Q: What does rev-vdW-DF2 give for GeBiSbS4 (space group Cm) (remark: doubtful: the gap is so narrow that the bands may be inverted)?
A: The conduction-band effective mass is 0.93 mₑ.

Task: estimate the r2SCAN result for tetragonal GeSi$_{11}$ (space group P$\bar{4}$m2, #115) ((001) biaxial strain, ε = +2.4%).
Answer: conduction-band effective mass 0.27 mₑ

Task: estimate the mBJ result for monoclinic YLuTa$_{2}$O$_{8}$ (space group C2, #5) (remark: doubtful).
Answer: conduction-band effective mass 2.10 mₑ

Q: What does r2SCAN give for GaAlAs2 (space group Cm)?
A: The conduction-band effective mass is 0.13 mₑ.

Task: estimate the PBE result for Ga3AlP4 (space group Amm2) (-1% biaxial strain in the (001) plane).
Answer: conduction-band effective mass 0.32 mₑ

Q: What does PBE give for a 2D form of ordered MoSe$_{0.5}$S$_{1.5}$ (uniaxial strain of +1.2% parallel to the shortest primitive vector)?
A: The conduction-band effective mass is 0.47 mₑ.

Task: estimate the PBE result for Sn4Se5S3 (space group Cm) (-1% uniaxial strain along [100]).
Answer: conduction-band effective mass 0.32 mₑ

Task: estimate the PBEsol result for tetragonal YSc$_{2}$GaN$_{4}$ (space group I$\bar{4}$m2, #119).
Answer: conduction-band effective mass 0.25 mₑ

Q: What does PBEsol give for cubic Cs$_{2}$KInI$_{6}$ (space group Fm$\bar{3}$m, #225) ((001) biaxial strain, ε = +2.4%)?
A: The conduction-band effective mass is 0.33 mₑ.

Task: estimate the LDA result for a 2D form of Sn$_{2}$Ge$_{2}$Se$_{5}$S$_{3}$ (-1.2% in-plane biaxial strain) (remark: doubtful: the gap is so narrow that the bands may be inverted).
Answer: conduction-band effective mass 0.37 mₑ

Task: estimate the PBE result for trigonal YLuO$_{3}$ (space group P3m1, #156).
Answer: conduction-band effective mass 0.80 mₑ

Task: estimate the GFN1-xTB (tight binding) result for SiC (space group P3m1) (+1.5% biaxial strain in the (10-10) plane).
Answer: conduction-band effective mass 0.62 mₑ
In experiments on unstrained SiC (α, P63mc), the electron mass is 0.6 m_e (averaged effective mass).

Task: estimate the PBE result for monoclinic hafnium(IV) oxide (space group P2$_{1}$/c, #14) (+0.8% uniaxial deformation along [010]).
Answer: conduction-band effective mass 1.35 mₑ

Task: estimate the AM05 result for orthorhombic Ba$_{2}$ZrTiO$_{6}$ (space group Pmm2, #25) ((001) biaxial strain, ε = -1.5%).
Answer: conduction-band effective mass 0.67 mₑ

Task: estimate the PBE result for hexagonal TiO$_{2}$ (titanium(IV) oxide) (space group P6$_{2}$22, #180) (+2% equibiaxial strain in (10$\bar{1}$0), other strain components zero) (remark: doubtful).
Answer: conduction-band effective mass 1.18 mₑ
Experimentally, unstrained TiO2 (anatase, I41/amd) has an electron mass of 1 m_e (approximate).

Q: What does PBE give for cubic CaTiO3 (space group Pm-3m)?
A: The conduction-band effective mass is 0.56 mₑ.